DFT results

When Ag1 Sc2 Zn1 (space group P4/mmm, No. 123) is calculated with r²SCAN, the heat of formation is -0.4 eV atom⁻¹.
When Al3 As3 B4 Sb4 (space group R3m, No. 160) is calculated with HSE06 (remark: doubtful: it includes the strain energy of another functional's geometry), the heat of formation is 0.1 eV atom⁻¹.
We ran HSE06 on HgGeF6 (space group R-3) and found that its heat of formation is -2.2 eV atom⁻¹.
We ran PBEsol on half-Heusler TiNiSn (space group F-43m, No. 216) and found that its heat of formation is -0.6 eV atom⁻¹.
We ran r²SCAN on Ge1 K2 Mg1 Se4 (space group I-42m, No. 121) and found that its heat of formation is -1.1 eV atom⁻¹.
When Au2 Ba1 Mg1 (space group R-3m, No. 166) is calculated with PBEsol, the heat of formation is -0.6 eV atom⁻¹.
We ran r²SCAN on Br1 Fr1 I2 Na2 (space group Cm, No. 8) and found that its heat of formation is -1.7 eV atom⁻¹.
We ran LAK on LiBSiS4 (space group I-4) (remark: doubtful: it includes the strain energy of another functional's geometry) and found that its heat of formation is -0.9 eV atom⁻¹.